First-principles data

| compound | symmetry | functional | remark | maximum zone-center phonon frequency (no LO-TO splitting) [cm^-1] |
|---|---|---|---|---|
| NbZrO4 | No. 115 | GGA-PBEsol | without LO-TO splitting | 642 |